Within RPBE//rev-vdW-DF2, MoF2* → MoF* + F* on Mo(110) precovered with 10.7 C/nm² (periodic surface cell of 1.12 square nanometres) (remark: the surface itself rearranges; the layer rearranges into a higher form than its reference, and a lower one may exist; the layer has a lower arrangement that the search missed; may include a further rebuilding of the surface; the saddle is mainly another motion than the bond's breaking) is found to have an activation barrier from the adsorbed reactant of 0.24 eV. Within HSE06 hybrid DFT, an oxygen vacancy (VO) in ZnGaInO4 [P2/m] (ordered cation arrangement, at the O site with 1 Ga and 3 In nearest neighbours, mean distance 2.15 Å, net magnetization 0 μB in charge state +2 and 1 μB in charge state +1, metastable structure in charge state +1) (remark: one charge is never the lowest (negative U); such values missed their lab check) is found to have a relaxation energy (charge +2, from the geometry of charge +1) of 0.94 eV, a Huang Rhys factor (charge +2, from the geometry of charge +1) of 36, an effective phonon energy (charge +2, along the +2/+1 configuration coordinate) of 21 meV, an effective phonon energy (charge +1, along the +2/+1 configuration coordinate) of 18 meV and an emission width at 0 K (hole capture at charge +1) of 0.44 eV.